Calculated properties

formula, space group, case, functional, remark, valence band maximum below the vacuum level [eV], observed
FeSb2O6, -, "(100)-oriented slab, thickness of about 9 Å, with substitution of the outermost O by S", LDA, -, 5.7, -
Cu2O (dicopper oxide), Pn-3m, "(311) surface plane, film 6.4 angstroms in thickness", HISS, -, 5.8, Cu2O (Pn-3m): ionisation energy 5.15 eV (photoemission threshold)
(11-20)-oriented Ca4N2BrI surface, R-3m, film 9.3 angstroms in thickness, r2SCAN, -, 3.4, -
(010)-oriented HgCd4S4Se surface, Cm, film 6.2 angstroms in thickness, PBEsol, -, 5.7, -
(110)-oriented ordered Ba0.5Sr0.5Te surface, P4/mmm, film 13.6 angstroms in thickness, r2SCAN, -, 4.5, -
SrS3 (strontium trisulfide), Aea2, "(100) surface plane, film 16.9 angstroms in thickness", HSE06, -, 5.0, -
AcLaS4, Cm, "(010) surface, 5.2 Å film", HSE06, -, 5.6, -
Cu2CdSiSe3Te, Cm, "(010) surface, 4.1 Å film", rev-vdW-DF2, -, 5.5, -
TiZnBaSe4, -, "(100)-oriented slab, slab thickness of about 12 Å, surface indexed in the ordered cell", WC, -, 5.8, -
InAl3P2As2, R3m, "(11-20) surface, 8.0 Å film", PBEsol, -, 5.5, -
(100)-oriented HgAg2GeSe4 surface, I-42m, film 11.8 angstroms in thickness, PBEsol, -, 5.9, -
MgAs2, -, "(001)-oriented slab, thickness of about 8 Å, with substitution of the outermost As by P", r2SCAN, -, 4.7, -
ZrS2Br2, -, "neutral Zr vacancy in a sheet, 30-atom cell", HISS, -, 6.8, -
(100)-oriented BiMgRb surface, P4/nmm, film 7.4 angstroms in thickness, HISS, -, 3.8, -
(100)-oriented MnSr2TeO6 surface, I4/m, film 11.2 angstroms in thickness, r²SCAN+rVV10, not the ground state, 5.3, -
Cu2HfS3, P21/m, "(100) surface, 12.1 Å film", HSE12s+SOC, -, 5.7, -